GGA-PBEsol predicts that a (110)-oriented fergusonite NbLaO₄ surface (9.8 Å film) has an ionization potential (IP) of 4.97 eV. r²SCAN+D3(BJ) predicts that C on the Ge site in orthorhombic CuGeO₃ (1 in 6) (remark: not the ground state) has a net spin magnetisation per cell of 6 μ_B and a largest atomic spin magnetic moment of 0.709 μ_B.